At the r2SCAN meta-GGA level, Al28Ti3O45 (P321, no. 150) shows a calculated min. direct gap of 1.26 eV.

According to HSE06 hybrid DFT, tetrafluorodiborane (P2_1/c, no. 14) has a calculated min. direct gap of 6.78 eV.